Relaxed structures from a DFT study of an O vacancy holding one H in amorphous In-Ga-Zn oxide (In:Ga:Zn = 3:2:1)

They can include metastable forms and reference structures, such as a clean host or a free molecule. Learned potentials proposed many of the starting structures, and made any amorphous part.

A periodic cell (Ga24HIn36O101Zn12, charge +1), relaxed in r2SCAN:
174
Lattice="13.0773 0 0 0 13.0773 0 0 0 13.0773" pbc="T T T"
O 10.539 0.418 0.012
O 7.233 1.098 0.129
In 1.15 3.936 0.277
O 5.433 6.786 0.45
In 10.61 9.355 0.51
O 0.905 10.537 0.565
O 3.31 12.521 0.667
Ga 11.905 1.295 0.767
In 9.022 5.06 0.884
O 12.597 8.269 0.891
In 8.749 12.833 0.887
O 2.994 4.913 0.984
O 3.296 9.051 0.963
O 2.025 2.22 1.28
O 7.956 10.995 1.319
Zn 7.772 8.397 1.434
O 0.167 0.175 1.469
Ga 1.344 8.883 1.496
O 4.866 1.491 1.718
In 6.791 2.367 1.839
O 5.554 4.091 1.787
O 10.955 10.85 2.026
O 0.317 4.633 2.082
O 7.949 6.547 2.102
In 12.466 6.495 2.108
In 3.65 3.162 2.233
O 10.54 5.743 2.159
O 1.47 7.15 2.236
O 6.183 9.254 2.242
O 11.551 2.38 2.252
O 8.56 3.498 2.261
In 12.911 11.338 2.268
Zn 4.463 12.727 2.299
O 9.616 8.599 2.407
In 6.019 5.98 2.484
Ga 4.405 8.806 2.522
Ga 2.797 5.938 2.554
O 9.197 0.638 2.671
Ga 9.82 2.33 2.886
Zn 1.447 0.71 2.972
O 4.289 7.026 3.033
O 6.235 12.485 3.038
O 0.893 9.712 3.111
Ga 7.008 10.793 3.062
Ga 12.856 3.353 3.213
Ga 10.103 10.035 3.481
O 3.027 12.854 3.517
In 9.483 6.842 3.684
O 1.19 2.379 3.842
O 3.338 4.617 3.765
O 6.727 2.153 3.997
O 3.752 9.674 4.015
O 8.694 11.053 4.013
O 12 7.055 4.143
O 0.485 12.242 4.062
O 6.485 5.239 4.431
Zn 9.391 12.888 4.405
Zn 12.926 8.749 4.514
Zn 2.076 10.693 4.498
Ga 6.433 0.435 4.597
O 9.598 2.452 4.683
In 7.907 3.766 4.816
O 12.331 3.761 4.911
O 11.255 9.737 4.87
O 6.371 10.352 4.875
Ga 3.486 0.161 5.24
O 9.557 5.309 5.193
In 4.643 5.691 5.341
O 8.768 8.179 5.318
Ga 4.94 9.378 5.433
O 10.96 13.039 5.504
In 11.758 5.612 5.643
Ga 12.813 12.685 5.621
Ga 1.285 2.509 5.682
O 5.652 7.663 5.663
O 7.894 13.047 5.719
O 5.169 0.003 5.804
O 3.03 1.864 5.755
O 2.874 6.593 5.889
O 1.098 9.428 5.86
In 11.126 2.174 6.005
Zn 7.775 10.957 5.994
O 2.529 11.897 6.055
O 13.072 1.331 6.284
Ga 7.292 7.945 6.436
In 10.336 8.9 6.582
Zn 2.504 8.234 6.716
O 8.04 3.408 6.953
O 3.964 9.568 7.042
O 4.745 4.447 7.131
Zn 2.036 5.419 7.086
O 9.389 10.764 7.13
O 1.551 3.517 7.211
O 0.108 5.852 7.206
O 10.866 6.914 7.202
O 12.675 11.716 7.181
In 7.861 1.188 7.436
O 11.118 3.77 7.371
In 9.42 5.23 7.426
Ga 0.5 10.098 7.502
In 3.742 2.406 7.605
O 7.83 6.579 7.599
O 7.084 9.444 7.588
Ga 3.411 11.379 7.567
In 10.724 12.317 7.639
O 9.984 1.217 7.701
O 5.868 1.705 7.977
Zn 6.405 3.68 7.952
O 11.96 9.169 8.001
Zn 12.963 4.009 8.137
Ga 12.612 7.326 8.238
O 1.272 8.385 8.32
O 3.438 0.374 8.478
O 1.864 10.964 8.63
O 4.879 11.392 8.704
O 2.449 5.922 8.916
O 7.506 12.73 8.909
Ga 5.391 0.096 8.97
O 5.4 7.332 9.078
In 5.446 9.414 9.086
In 8.391 10.661 9.072
In 4.414 5.385 9.186
In 10.324 2.629 9.251
Ga 7.067 6.625 9.264
O 3.888 3.305 9.428
O 9.776 4.748 9.484
O 6.536 4.819 9.528
H 0.807 1.341 9.607
O 10.444 11.608 9.605
O 9.601 8.992 9.721
O 12.294 3.409 9.91
Zn 11.327 9.826 9.872
In 2.001 12.778 9.927
O 12.58 6.605 9.954
O 8.377 2.442 10.056
In 2.061 9.229 10.097
O 6.996 9.93 10.431
O 11.102 1.023 10.467
O 5.638 0.587 10.726
Ga 12.786 1.723 10.799
In 1.724 5.635 10.787
O 8.041 6.671 10.792
O 13.05 9.524 10.775
In 7.658 0.766 10.942
In 8.197 4.405 10.943
Ga 3.381 2.713 11.042
In 11.434 5.111 10.963
O 4.088 9.201 10.961
Ga 9.128 8.053 11.204
O 3.981 5.689 11.301
O 2.131 11.054 11.27
O 2.94 0.93 11.4
O 1.83 3.642 11.386
Ga 10.584 12.487 11.371
O 0.333 12.836 11.512
O 1.885 7.643 11.631
O 8.686 12.197 11.743
In 12.811 7.682 11.901
Ga 0.201 10.997 11.98
O 10.72 7.691 12.113
O 9.985 4.459 12.224
O 11.344 10.921 12.183
O 4.663 2.817 12.327
O 0.043 5.541 12.301
In 3.976 7.556 12.297
In 7.252 10.625 12.368
O 12.933 2.223 12.612
In 4.993 0.693 12.727
In 3.636 10.738 12.654
O 7.311 4.45 12.795
In 5.212 4.756 12.817
O 8.54 8.962 12.762
O 5.502 11.586 12.765
In 1.686 0.594 13.067

A periodic cell (Ga24HIn36O101Zn12, charge +1), relaxed in HSE06:
174
Lattice="13.0773 0 0 0 13.0773 0 0 0 13.0773" pbc="T T T"
O 10.542 0.419 0.014
In 1.697 0.603 0.001
O 7.23 1.11 0.128
In 1.135 3.936 0.283
O 5.415 6.779 0.434
In 10.617 9.363 0.512
O 0.894 10.531 0.572
O 3.314 12.524 0.657
Ga 11.909 1.289 0.773
In 9.036 5.071 0.886
O 12.617 8.242 0.887
In 8.744 12.862 0.875
O 2.963 4.916 0.987
O 3.294 9.06 0.957
O 2.021 2.228 1.289
O 7.952 11.035 1.306
Zn 7.766 8.39 1.43
O 0.176 0.175 1.471
Ga 1.34 8.877 1.5
O 4.87 1.511 1.695
O 5.561 4.101 1.745
In 6.79 2.387 1.815
O 10.993 10.809 2.035
O 0.261 4.627 2.058
O 7.929 6.539 2.11
In 12.464 6.503 2.131
In 3.659 3.186 2.186
O 8.581 3.474 2.193
O 10.525 5.786 2.163
O 6.183 9.274 2.225
O 11.551 2.366 2.259
O 1.472 7.149 2.258
In 12.93 11.343 2.272
Zn 4.447 12.758 2.3
O 9.601 8.597 2.407
Ga 2.81 5.948 2.55
In 6.007 5.966 2.482
Ga 4.412 8.813 2.508
O 9.223 0.625 2.663
Ga 9.815 2.323 2.877
Zn 1.433 0.739 2.99
O 4.303 7.035 3.005
O 6.218 12.482 3.04
O 0.899 9.718 3.112
Ga 7.005 10.803 3.052
Ga 12.834 3.364 3.223
Ga 10.102 10.021 3.476
O 3.028 12.908 3.527
O 3.377 4.622 3.737
In 9.452 6.842 3.684
O 1.164 2.404 3.871
O 6.763 2.161 3.957
O 3.766 9.66 4.011
O 8.694 11.041 3.999
O 0.476 12.249 4.067
O 12.022 7.052 4.151
O 6.463 5.207 4.419
Zn 9.388 12.874 4.394
Zn 12.927 8.758 4.516
Zn 2.088 10.667 4.516
Ga 6.443 0.454 4.569
O 9.589 2.471 4.668
In 7.899 3.763 4.834
O 12.272 3.781 4.9
O 11.24 9.719 4.871
O 6.367 10.346 4.871
Ga 3.497 0.166 5.25
O 9.535 5.318 5.195
O 8.765 8.17 5.329
In 4.646 5.669 5.355
Ga 4.949 9.356 5.427
O 10.941 13.039 5.512
In 11.745 5.627 5.639
Ga 12.784 12.688 5.614
Ga 1.273 2.493 5.707
O 5.664 7.645 5.66
O 7.889 13.05 5.7
O 5.186 0.089 5.791
O 3 1.838 5.817
O 2.895 6.569 5.922
O 1.098 9.421 5.873
In 11.098 2.177 5.998
Zn 7.779 10.949 5.978
O 2.583 11.873 6.049
O 13.033 1.335 6.274
Ga 7.293 7.93 6.449
In 10.331 8.899 6.579
Zn 2.502 8.219 6.731
O 8.028 3.385 6.949
O 3.971 9.543 7.034
O 4.757 4.435 7.143
Zn 2.011 5.415 7.11
O 9.385 10.758 7.13
O 1.518 3.522 7.209
O 0.082 5.86 7.211
O 10.85 6.915 7.19
O 12.66 11.709 7.169
In 7.846 1.164 7.417
O 11.091 3.75 7.371
In 9.423 5.225 7.426
Ga 0.495 10.097 7.508
In 3.768 2.379 7.628
O 7.828 6.556 7.602
O 7.088 9.421 7.603
Ga 3.413 11.334 7.574
In 10.716 12.311 7.638
O 9.963 1.202 7.704
O 5.878 1.694 8.008
Zn 6.414 3.668 7.978
O 11.954 9.166 7.996
Zn 12.934 3.998 8.12
Ga 12.594 7.331 8.243
O 1.263 8.389 8.335
O 3.455 0.363 8.514
O 1.861 10.964 8.633
O 4.887 11.37 8.69
O 2.449 5.909 8.939
O 7.501 12.727 8.901
Ga 5.399 0.07 8.982
O 5.411 7.327 9.087
In 5.463 9.405 9.104
In 8.392 10.658 9.069
In 10.32 2.605 9.248
In 4.417 5.383 9.177
Ga 7.072 6.615 9.267
O 3.876 3.309 9.427
O 9.783 4.725 9.47
O 6.54 4.817 9.545
H 0.828 1.337 9.623
O 10.434 11.61 9.597
O 9.593 9.009 9.733
O 12.284 3.385 9.902
Zn 11.324 9.829 9.88
O 12.517 6.634 9.956
In 2.026 12.771 9.951
O 8.408 2.447 10.11
In 2.049 9.226 10.108
O 6.997 9.96 10.434
O 11.114 1.008 10.463
O 5.649 0.565 10.734
Ga 12.79 1.706 10.806
In 1.765 5.627 10.814
O 8.069 6.682 10.773
O 13.052 9.524 10.793
In 7.653 0.774 10.936
In 8.23 4.423 10.942
In 11.457 5.085 10.932
Ga 3.391 2.717 11.048
O 4.078 9.189 10.953
Ga 9.127 8.075 11.215
O 3.999 5.692 11.293
O 2.145 11.044 11.272
O 2.95 0.939 11.416
O 1.85 3.645 11.412
Ga 10.576 12.488 11.37
O 0.367 12.834 11.526
O 1.887 7.634 11.627
O 8.68 12.222 11.739
In 12.808 7.669 11.896
Ga 0.202 10.999 11.989
O 10.726 7.769 12.126
O 10.002 4.536 12.218
O 11.348 10.937 12.179
O 4.689 2.828 12.311
O 0.059 5.532 12.256
In 3.979 7.558 12.282
In 7.255 10.648 12.37
O 12.93 2.218 12.614
In 4.997 0.695 12.722
In 3.639 10.739 12.656
O 7.337 4.489 12.776
In 5.254 4.766 12.779
O 8.523 8.979 12.765
O 5.495 11.581 12.751

A periodic cell (Ga24In36O102Zn12), relaxed in r2SCAN:
174
Lattice="13.0773 0 0 0 13.0773 0 0 0 13.0773" pbc="T T T"
In 1.749 0.598 0.061
In 1.227 3.948 0.281
O 5.455 6.76 0.421
In 10.617 9.331 0.507
O 0.921 10.429 0.576
Ga 11.945 1.294 0.738
O 2.973 5.121 0.797
In 8.8 12.813 0.814
In 9.028 5.087 0.886
O 12.604 8.202 0.901
O 3.285 8.953 1.004
O 2.973 12.292 1.121
O 2.16 2.281 1.233
O 7.897 11.025 1.305
O 4.982 1.427 1.437
Zn 7.756 8.402 1.423
O 0.184 0.211 1.538
Ga 1.339 8.797 1.548
In 6.829 2.49 1.552
O 5.388 4.032 1.81
O 0.302 4.637 2.032
O 11.022 10.823 2.037
O 7.93 6.546 2.082
O 11.515 2.396 2.195
O 8.584 3.497 2.212
O 10.531 5.735 2.194
In 12.454 6.487 2.169
O 6.181 9.228 2.28
In 12.987 11.334 2.255
Zn 4.466 12.788 2.256
In 6.006 5.918 2.431
O 1.459 7.108 2.362
O 9.617 8.59 2.384
Ga 2.803 5.849 2.502
Ga 4.411 8.735 2.549
O 9.265 0.575 2.619
In 3.707 2.834 2.556
Ga 9.789 2.292 2.851
Zn 1.507 0.694 3.016
O 4.288 6.954 3.047
Ga 12.796 3.369 3.148
O 0.891 9.686 3.138
Ga 6.981 10.792 3.076
O 6.153 12.446 3.083
O 3.39 0.821 3.546
Ga 10.123 10.015 3.462
O 3.291 4.542 3.743
In 9.429 6.836 3.684
O 6.74 2.175 3.786
O 1.149 2.419 3.762
O 3.766 9.659 4.008
O 8.69 11.006 3.982
O 0.685 12.24 4.071
O 11.96 7.052 4.182
Zn 9.432 12.824 4.346
O 6.466 5.237 4.379
Ga 6.473 0.51 4.523
Zn 12.927 8.718 4.539
O 9.59 2.452 4.646
Zn 2.095 10.606 4.565
In 7.854 3.734 4.771
O 12.361 3.782 4.884
O 11.269 9.735 4.858
O 6.358 10.412 4.921
O 9.49 5.298 5.175
In 4.649 5.753 5.326
O 8.741 8.178 5.294
Ga 3.593 0.463 5.36
Ga 4.947 9.403 5.445
O 10.979 12.992 5.455
Ga 1.124 2.642 5.581
O 5.666 7.697 5.636
Ga 12.824 12.692 5.569
O 7.939 13.054 5.629
In 11.657 5.598 5.669
O 2.829 6.606 5.835
O 5.291 0.363 5.868
O 1.105 9.436 5.878
O 2.814 11.934 5.883
In 11.099 2.187 5.985
Zn 7.808 10.973 6.006
O 2.76 1.902 6.088
O 13.024 1.351 6.203
Ga 7.29 7.944 6.452
In 10.328 8.885 6.548
Zn 2.498 8.21 6.742
O 7.934 3.377 6.899
Zn 1.985 5.459 7.044
O 3.945 9.536 7.039
O 4.82 4.705 7.136
O 9.446 10.742 7.11
O 12.722 11.727 7.136
O 1.254 3.629 7.179
O 0.064 5.961 7.159
O 10.78 6.921 7.218
O 11.05 3.865 7.285
In 7.942 1.145 7.372
In 9.289 5.17 7.424
Ga 0.509 10.102 7.525
Ga 3.446 11.369 7.518
O 7.802 6.595 7.624
O 7.124 9.434 7.607
O 10.083 1.265 7.674
In 10.751 12.322 7.67
Zn 6.151 3.508 7.868
O 11.959 9.187 7.981
In 2.524 2.17 8.127
O 6.141 1.605 8.226
Zn 12.785 4.228 8.187
Ga 12.549 7.366 8.231
O 1.268 8.37 8.332
O 3.388 0.228 8.521
O 5.051 11.416 8.471
O 1.917 10.934 8.605
O 8.051 12.652 8.839
Ga 5.253 0.151 8.896
O 2.377 5.789 8.908
In 4.391 5.341 9.121
O 5.381 7.336 9.093
In 5.464 9.426 9.098
In 8.456 10.59 9.073
In 10.331 2.624 9.294
O 3.84 3.16 9.331
Ga 7.013 6.552 9.28
O 1.05 1.393 9.492
O 6.514 4.741 9.509
O 9.702 4.721 9.484
O 10.667 11.576 9.626
O 9.626 8.966 9.772
O 12.25 3.507 9.927
O 12.478 6.65 9.933
Zn 11.371 9.769 9.893
In 1.982 12.673 10.038
In 2.101 9.179 10.098
O 8.454 2.412 10.162
O 6.994 9.963 10.449
O 11.21 1.039 10.461
O 5.797 0.187 10.649
In 7.798 0.604 10.736
Ga 12.867 1.85 10.765
In 1.754 5.586 10.817
O 7.993 6.637 10.82
O 0.009 9.482 10.788
O 4.106 9.18 10.941
Ga 3.44 2.648 11.034
In 8.084 4.332 10.989
In 11.328 5.191 10.954
O 3.983 5.67 11.232
Ga 9.087 8.022 11.235
O 2.158 10.976 11.314
O 1.903 3.575 11.396
Ga 10.697 12.467 11.355
O 3.127 0.817 11.533
O 1.897 7.606 11.623
O 0.381 12.792 11.636
O 8.773 12.099 11.733
In 12.822 7.644 11.904
O 4.925 2.816 12.047
Ga 0.218 10.944 12.012
O 10.7 7.635 12.13
O 9.913 4.483 12.216
O 0.049 5.499 12.225
O 11.384 10.871 12.222
In 3.991 7.53 12.27
In 7.172 10.662 12.379
In 5.185 0.697 12.56
O 13.003 2.227 12.617
O 8.516 8.978 12.765
O 7.243 4.347 12.918
In 5.06 4.72 12.854
In 3.497 10.744 12.87
O 5.372 11.589 12.918
O 10.613 0.38 13.056
O 7.361 1.082 13.06

A periodic cell (Ga24HIn36O101Zn12, net moment 1 μB), relaxed in r2SCAN:
174
Lattice="13.0773 0 0 0 13.0773 0 0 0 13.0773" pbc="T T T"
O 7.303 1.075 0.019
O 5.279 6.691 0.18
In 1.103 3.942 0.319
In 10.565 9.368 0.633
O 0.91 10.503 0.711
Ga 11.85 1.303 0.776
In 8.934 5.127 0.814
O 3.14 12.497 0.772
In 8.772 12.747 0.774
O 2.956 4.776 0.933
O 12.493 8.265 0.91
O 3.196 9.123 1.142
O 1.946 2.186 1.319
O 7.834 10.996 1.384
O 0.055 0.163 1.54
O 4.95 1.463 1.464
Zn 7.748 8.516 1.512
In 6.825 2.463 1.581
Ga 1.329 8.852 1.627
O 5.411 4.051 1.756
O 10.463 5.826 2.047
O 7.873 6.604 2.021
O 0.299 4.61 2.143
In 12.407 6.47 2.138
O 11.428 2.439 2.157
O 8.529 3.58 2.2
O 1.413 7.074 2.227
O 10.918 10.902 2.168
In 5.978 5.946 2.349
Zn 4.384 12.823 2.26
In 3.64 2.929 2.37
O 6.133 9.23 2.386
In 12.894 11.325 2.405
O 9.032 0.671 2.519
Ga 2.748 5.827 2.463
O 9.552 8.664 2.491
Ga 4.348 8.745 2.557
Ga 9.717 2.33 2.82
Zn 1.354 0.795 2.944
O 4.236 6.924 2.922
Ga 12.701 3.348 3.219
O 0.744 9.609 3.233
Ga 6.89 10.813 3.179
O 5.97 12.431 3.263
O 3.223 0.8 3.461
Ga 10.048 10.081 3.606
O 3.236 4.531 3.747
In 9.49 6.849 3.681
O 6.651 2.242 3.758
O 0.833 2.258 4.035
O 11.794 7.02 4.128
O 3.7 9.557 4.075
O 8.601 11.099 4.066
O 0.709 12.228 4.155
O 6.386 5.221 4.327
Zn 9.274 12.985 4.325
Ga 6.38 0.639 4.569
O 9.393 2.373 4.601
Zn 2.028 10.528 4.588
In 7.834 3.786 4.714
Zn 12.785 8.618 4.703
O 11.057 0.239 4.842
O 11.923 3.805 4.758
O 11.148 9.725 5.018
O 9.398 5.326 5.141
O 6.311 10.38 5.066
Ga 3.384 0.347 5.212
In 4.567 5.599 5.252
O 8.678 8.097 5.39
O 5.577 7.591 5.539
Ga 4.898 9.317 5.481
Ga 12.601 12.669 5.51
O 7.788 0.067 5.698
O 5.044 0.833 5.798
Ga 0.984 2.39 5.85
In 11.652 5.572 5.761
O 3.035 11.753 5.812
In 10.958 2.247 5.929
O 1.077 9.399 5.907
O 2.971 6.566 6.038
Zn 7.78 11.083 6.027
O 2.573 1.626 6.266
Ga 7.197 7.617 6.366
O 12.786 1.214 6.571
O 0.1 6.64 6.66
O 8.003 3.258 6.831
Zn 1.663 5.524 6.838
Zn 2.478 8.207 6.807
In 10.152 8.956 6.756
O 0.887 3.807 6.925
O 4.731 4.266 7.074
O 3.999 9.456 7.139
O 12.621 11.696 7.085
O 10.904 3.925 7.239
O 10.68 6.956 7.346
O 9.047 10.616 7.332
In 4.234 2.086 7.426
In 9.298 5.285 7.383
O 7.351 6.003 7.385
In 8.024 1.199 7.5
Ga 0.49 10.108 7.509
Ga 3.614 11.374 7.527
O 10.158 1.251 7.717
Zn 6.562 3.981 7.794
O 11.951 9.226 8.05
O 7.046 8.413 8.076
Ga 12.564 7.408 8.217
O 6.072 1.612 8.262
O 5.376 11.297 8.265
In 11.775 0.016 8.429
O 1.296 8.376 8.397
O 3.656 0.058 8.509
O 1.978 10.915 8.509
Zn 1.447 3.397 8.69
O 2.111 5.352 8.808
O 7.729 12.793 9.007
Ga 5.626 12.982 9.015
In 4.213 5.136 9.07
Ga 6.856 6.754 9.128
In 5.471 9.375 9.121
In 10.429 2.916 9.156
O 3.401 3 9.167
H 0.873 1.941 9.446
In 8.615 10.912 9.374
O 6.333 4.813 9.535
O 9.583 4.91 9.458
O 5.023 7.214 9.494
O 10.795 11.757 9.776
In 1.919 12.718 9.782
O 12.621 6.696 9.932
O 9.659 9.154 9.88
Zn 11.417 9.852 9.908
O 12.156 3.844 10.036
O 8.525 2.47 10.062
In 2.06 9.29 10.104
O 11.534 1.226 10.204
O 7.009 9.987 10.446
In 1.487 5.655 10.745
O 7.875 6.763 10.673
O 5.787 0.243 10.792
Ga 12.939 2.392 10.812
Ga 3.225 2.603 10.947
In 8.025 4.43 10.897
In 11.15 5.466 10.946
O 4.092 9.367 10.916
O 13.073 9.504 10.859
In 7.799 0.798 10.976
O 3.702 5.362 11.151
Ga 9.044 8.06 11.195
O 1.61 3.504 11.303
O 2.059 11.098 11.324
O 2.761 0.839 11.354
O 1.969 7.621 11.5
Ga 11.098 12.543 11.483
In 4.215 7.387 11.643
O 8.673 12.074 11.723
O 0.001 12.705 11.727
O 10.671 7.422 11.933
O 4.642 2.707 12.039
In 12.822 7.702 11.957
Ga 0.213 10.894 12.127
O 9.813 4.5 12.164
O 0.03 5.588 12.355
In 7.161 10.645 12.392
O 11.348 10.803 12.374
In 4.974 0.598 12.631
O 12.921 2.242 12.677
O 7.144 4.326 12.793
In 4.98 4.627 12.79
O 8.574 8.959 12.808
In 3.503 10.674 12.795
O 10.517 0.506 12.942
O 5.378 11.51 12.951
In 1.554 0.553 13.065

A periodic cell (Ga24HIn36O101Zn12, net moment 1 μB), relaxed in HSE06:
174
Lattice="13.0773 0 0 0 13.0773 0 0 0 13.0773" pbc="T T T"
O 7.284 1.1 0.027
O 5.255 6.694 0.146
In 1.089 3.949 0.314
In 10.572 9.38 0.65
O 0.891 10.497 0.726
O 3.177 12.518 0.721
Ga 11.863 1.298 0.782
In 8.93 5.125 0.814
In 8.754 12.787 0.762
O 2.94 4.767 0.939
O 12.473 8.253 0.898
O 3.199 9.164 1.135
O 1.937 2.191 1.306
O 7.844 11.032 1.369
O 0.07 0.158 1.544
O 4.941 1.481 1.48
Zn 7.751 8.485 1.509
In 6.814 2.465 1.6
Ga 1.341 8.862 1.631
O 5.417 4.058 1.732
O 10.447 5.852 2.041
O 7.854 6.582 2.034
O 0.256 4.614 2.119
In 12.396 6.477 2.133
O 11.437 2.422 2.172
O 8.538 3.556 2.152
O 1.412 7.079 2.201
O 10.951 10.863 2.195
In 3.622 2.968 2.312
Zn 4.374 12.842 2.268
Ga 2.763 5.853 2.444
In 5.975 5.919 2.384
O 6.143 9.255 2.352
In 12.906 11.326 2.416
O 9.063 0.663 2.515
O 9.542 8.656 2.499
Ga 4.365 8.763 2.53
Ga 9.718 2.33 2.813
O 4.253 6.944 2.873
Zn 1.336 0.809 2.959
Ga 12.692 3.36 3.225
O 0.757 9.612 3.236
Ga 6.901 10.823 3.161
O 5.974 12.432 3.26
O 3.195 0.76 3.464
Ga 10.047 10.062 3.615
O 3.264 4.553 3.717
In 9.493 6.845 3.684
O 6.704 2.232 3.755
O 0.842 2.288 4.035
O 11.8 7.01 4.123
O 3.718 9.551 4.059
O 8.609 11.094 4.056
O 0.675 12.228 4.168
O 6.363 5.175 4.343
Zn 9.277 12.979 4.315
Ga 6.383 0.639 4.564
O 9.418 2.406 4.592
Zn 2.043 10.515 4.601
In 7.842 3.777 4.744
Zn 12.785 8.623 4.699
O 11.935 3.811 4.775
O 11.033 0.239 4.899
O 11.134 9.697 5.03
O 6.323 10.361 5.044
O 9.393 5.332 5.144
Ga 3.382 0.345 5.215
In 4.561 5.579 5.275
O 8.679 8.08 5.403
O 5.587 7.572 5.528
Ga 4.912 9.301 5.462
Ga 12.591 12.678 5.531
O 7.786 0.063 5.694
O 5.038 0.86 5.77
Ga 0.99 2.391 5.85
In 11.649 5.576 5.758
O 3.045 11.753 5.817
In 10.955 2.252 5.94
O 1.073 9.401 5.916
O 2.979 6.559 6.049
Zn 7.788 11.074 6.008
O 2.577 1.622 6.269
Ga 7.195 7.603 6.372
O 12.785 1.227 6.564
O 0.087 6.629 6.668
O 7.991 3.231 6.833
Zn 2.488 8.212 6.811
In 10.148 8.947 6.762
O 0.917 3.8 6.927
Zn 1.657 5.534 6.859
O 4.733 4.256 7.087
O 4.012 9.455 7.112
O 12.621 11.713 7.11
O 10.887 3.922 7.241
O 10.68 6.961 7.342
O 9.025 10.583 7.339
In 4.234 2.076 7.427
In 9.314 5.3 7.393
O 7.372 5.997 7.394
In 8.019 1.178 7.493
Ga 0.488 10.114 7.513
Ga 3.614 11.355 7.529
O 10.153 1.255 7.732
Zn 6.569 3.982 7.797
O 7.02 8.394 8.077
O 11.955 9.225 8.054
O 6.068 1.58 8.238
Ga 12.577 7.414 8.221
O 5.353 11.28 8.31
In 11.763 0.019 8.446
O 1.298 8.378 8.4
O 3.656 0.048 8.502
O 1.984 10.902 8.51
Zn 1.467 3.389 8.69
O 2.128 5.343 8.82
O 7.726 12.79 9.013
Ga 5.608 12.978 9.026
In 4.22 5.118 9.082
Ga 6.853 6.747 9.132
In 5.484 9.368 9.147
In 10.415 2.911 9.162
O 3.417 2.989 9.175
In 8.611 10.916 9.372
H 0.866 1.94 9.452
O 6.338 4.813 9.537
O 9.58 4.904 9.454
O 5.025 7.203 9.501
O 10.795 11.767 9.792
In 1.921 12.713 9.769
O 12.629 6.684 9.923
O 9.653 9.178 9.894
Zn 11.415 9.861 9.915
O 8.534 2.475 10.096
O 12.117 3.831 10.052
In 2.046 9.287 10.109
O 11.545 1.22 10.203
O 7.019 9.996 10.456
In 1.49 5.656 10.741
O 7.887 6.774 10.659
O 5.769 0.31 10.788
Ga 12.931 2.397 10.817
In 8.037 4.444 10.897
In 11.146 5.468 10.933
O 4.079 9.352 10.896
O 13.07 9.495 10.877
In 7.781 0.809 10.971
Ga 3.208 2.603 10.954
O 3.701 5.352 11.145
Ga 9.053 8.064 11.194
O 2.717 0.848 11.335
O 1.597 3.514 11.3
O 2.056 11.086 11.327
O 1.968 7.613 11.483
Ga 11.118 12.545 11.498
In 4.203 7.377 11.619
O 8.647 12.108 11.734
O 13.074 12.696 11.767
O 10.682 7.409 11.888
In 12.817 7.691 11.953
O 4.596 2.711 12.079
Ga 0.211 10.887 12.139
O 9.806 4.538 12.164
O 0.041 5.591 12.34
In 7.188 10.651 12.398
O 11.343 10.795 12.38
In 4.983 0.607 12.646
O 12.917 2.245 12.679
O 7.144 4.36 12.768
In 5.002 4.639 12.769
O 8.596 8.956 12.818
In 3.526 10.684 12.764
O 5.393 11.512 12.893
O 10.528 0.496 12.955
In 1.56 0.554 13.064
